MoVTiHfO<sub>8</sub> (P2, #3) by GGA-PBE (remark: doubtful: the cell and its end members may not have kept one structure) → ΔH<sub>mix</sub> relative to HfTiV<sub>2</sub>O<sub>8</sub> (P2) and HfTiMo<sub>2</sub>O<sub>8</sub> (P2) -18.42 meV atom⁻¹
GeSi<sub>2</sub> (Pm, #6), neutral point defect V<sub>Ge</sub> (site 4 of 4), 24-atom supercell, Si-rich conditions by LDA (remark: doubtful: it includes the strain energy of another functional's geometry) → E<sub>f</sub> 3.29 eV